PdSSe (P2_13) by DFT-PBE (remark: doubtful: the cell and its end members may not have kept one structure) -> mixing energy relative to PdSe2 and PdS2 in the Pa-3 structure 19.11 meV per atom